rev-vdW-DF2 predicts that Ti(HCl)(NH)Cl adsorbed on the N/Ti-terminated TiN(100) surface has a d$_{min}$(Ti–N), adsorbate Ti to surface N of 1.94 Å, a shortest bond between an Ti atom of the adsorbate and an Ti atom of the surface of 2.83 Å, a d$_{min}$(Cl–Ti), adsorbate Cl to surface Ti of 2.71 Å, a d$_{min}$(N–Ti), adsorbate N to surface Ti of 2.08 Å, a r$_{max}$(Ti–Cl), adsorbate-internal bonds of 2.69 Å and an internal Cl-H bond length of the adsorbate of 1.34 Å.